DFT results

crystal	system	method	remark	result
amorphous multicomponent oxide with In, Ga and Zn cations in a mole ratio of 2:2:1	O atom (bonded to 3 In and 1 Zn; 2.48 Å from the defect) at interstitial H (charge +1; as a hydroxyl; nearest metals In at 2.5 Å, In at 2.7 Å, In at 2.7 Å, In at 2.7 Å and Zn at 2.7 Å)	HSE06 on r²SCAN geometries	such values missed their lab check; a learned potential made the glass; includes a lasting rearrangement of the glass	C_Q(¹⁷O) 1.54 MHz
pristine copper (111) substrate	C atom (bonded to H and 2 C, and to Cu of the surface; one of 4 alike) of intact adsorbed CpH, at a coverage of 1.14/nm²	PBEsol ΔSCF on r²SCAN+rVV10 geometries	not checked against measurements	core-level C 1s binding-energy shift (relative to C bonded to H and 2 C in gaseous CpH, 1.35 and 1.49 Å from its heavy neighbours, after adding the adsorbate-free surface's work function) -1.07 eV
amorphous ternary oxide containing indium and zinc in a mole ratio of 1 to 1	In atom (bonded to 5 O at 2.05 to 2.25 Å), quenched, defect-free, sample ID 4	LAK on r²SCAN geometries	such values missed their lab check, which had only other elements; a learned potential made the glass	C_Q(¹¹⁵In) 136 MHz
Al-substituting S at the [001] symmetric tilt Σ5 (310) grain boundary in CsCl-type NiAl	most compressed Al substitutional site, solute coverage 1/0.78 nm⁻²	r2SCAN	not checked against measurements	energy of the segregated solute minus that of the solute on a substitutional site in bulk NiAl -0.37 eV
the reaction BF2* → BF* + F* on Rh(111)	-	harmonic transition-state theory on rev-vdW-DF2	this method missed its lab check on barriers	log10(k_f/s⁻¹) at 200 °C 3.2; log10(k_f/s⁻¹) at 300 °C 4.8; log10(k_f/s⁻¹) at 400 °C 6.0; log10 k_b (s⁻¹ per site, unit coverages) at 300 °C 9.1
anatase TiO2 with 1 La for Ti and 1 interstitial Li in 8 formula units	lowest arrangement found, stress-free, space group P1, the ideal anatase cell's axes a ≤ b	LDA	not checked against measurements; the cell is polar, so this may be a frozen ferroelectric's response; includes local shifts around the defects	ionic contribution to the polarization based on formal charges 12.6 μC/cm2
amorphous SiO2 with a surface OH concentration of 4.1 × 10¹⁴ cm⁻²	etch step (*O)SiF3 + CF2(g) → SiF3-CF2-*O (CF2 inserting into the Si-O back bond; once the site has reacted with 2 HF), initial bond lengths at one Si site: Si–F 1.56, 1.57, 1.57 Å, Si–O 1.60 Å, cell area 1.45 nm²	r²SCAN+rVV10	one patch of a glass that a learned potential made; one site of one small amorphous model; the surface is metastable, as it has a lower form	length of the newly formed Si-C bond in the product 1.91 Å; length of the newly formed O-C bond in the product 1.34 Å
perovskite-type CdZrO3	single-domain R3c phase at 0 K, strain fixed at the stress-free geometry, pseudocubic a ≤ b ≤ c	PBEsol	not checked against measurements	large-signal permittivity along c over ±1 MV/cm 28.6; polarization change ΔP from 0 to 1 MV/cm along the stiffer of the ±c directions 2.40 μC/cm2; U_stored (1 MV/cm, E ∥ c, stiffer polarity) 1.20 J/cm³; dielectric polarization induced by a c-axis bias of 1 MV/cm of the softer polarity 2.50 μC/cm2; stored energy density at 1 MV/cm along c (softer field polarity) 1.26 J/cm³
Si-I	pair made of substitutional boron and manganese in an interstitial position, charge 0, spin 2, about Cs symmetry, nucleus: Si with 1 B at 2.08 Å and 3 Si at 2.39 Å, 4.32 Å from the atom with the most spin	HSE06	the isotropic part lacks core polarization	²⁹Si HFC A_xx (principal value of smallest magnitude) -8.84 MHz; ²⁹Si A-tensor principal component of second-largest magnitude -8.88 MHz; ²⁹Si principal hyperfine coupling constant of largest magnitude -10.4 MHz
gaseous Si(NEt2)(OMe)2⁻	singlet, anion of: (diethylamido)dimethoxosilicon	ωB97X-D3(BJ)	-	net Hirshfeld charge on the Si atom 0.02 e; net charge on the diethylamido moiety from Hirshfeld population analysis -0.37 e; min. Hirshfeld charge, single OCH3 ligand -0.33 e; most positive Hirshfeld partial charge on a single methoxide ligand -0.32 e
formation of CH2OH* and H* from CH3OH* on the Mo/N-terminated β-Mo2N(001) slab	-	harmonic transition-state theory on RPBE//rev-vdW-DF2	the program warned about an electronic state	log10 k_b (s⁻¹ per site, unit coverages) at 300 °C 3.9
free-standing ZrO2 slab (parent phase: tetragonal P42/nmc, orientation: (110), cation layers: 2)	indices based on a 3.6 × 3.6 × 5.2 Å unit cell, bare surfaces, symmetry preserved	r²SCAN+rVV10	not checked against measurements; keeps its phase only while its symmetry is held	surface stress f along the 5.08 Å cell axis (f > 0 for tension) 3.61 N/m; surface stress τ transverse to the 5.08 Å unit-cell edge (τ > 0 tensile) 0.45 N/m; absolute value of the shear surface stress τ_xy with x parallel to the 5.08 Å lattice vector 0.00 N/m
gas-phase dissociation SbMe2(iPr) → SbMe(iPr) + CH3	-	CCSD(T)//ωB97X-D3(BJ)	not checked against measurements	dissociation energy at 0 K 2.52 eV
gaseous SnI2	name: tin diiodide	r²SCAN-D4//ωB97X-D3(BJ)	not checked against measurements; probably a little low, as the bonds to iodine come out too short	vertical electron affinity 1.65 eV; anion vertical electron detachment energy (VEDE) 1.92 eV
thermal ALD of Mo3Si on Si-terminated Mo3Si(110) from Mo((CH3)3CN)2(N(CH3)2)2, then Si2Cl6, then H2	doses: 10 Pa for 2 s then 100 Pa for 10 s then 100 Pa for 10 s, with 5 s purges	a mean-field microkinetic model on r²SCAN+rVV10//rev-vdW-DF2 (worse than guessing on published processes)	this model missed its lab check; growth from the precursor alone may be false; the model has no sink for the precursor's carbon, so any that stays limits growth; saturation is unsure, as dense layers rebuild the surface; no growth of Mo3Si, with solid Si3N4 favoured; that may be false, as this functional puts deposition too far uphill	net Mo atom uptake per ALD cycle at 200 °C 0.00 atoms/nm²; net Si atom uptake per ALD cycle at 200 °C 0.00 atoms/nm²; net Mo atom uptake per ALD cycle at 300 °C 0.058 atoms/nm²; net Si atom uptake per ALD cycle at 300 °C 0.12 atoms/nm²
H_i near the pseudomorphic Si0.5Ge0.5/Si(001) interface	8.1 Å into Si0.5Ge0.5 from interface 1, bonded to 1 Ge + 1 Si at charge +1 and to 1 Si at charge -1	HSE06	one site in one model; this method missed its lab check	ε(+1/-1) − E_VBM, Si0.5Ge0.5 0.26 eV; trap level (+1/-1) below E_C of Si0.5Ge0.5 0.48 eV; trap energy E_T − E_V for the +1/-1 transition, referenced to the Si valence band 0.77 eV; thermodynamic transition level (+1/-1), energy below the conduction band minimum of Si 0.36 eV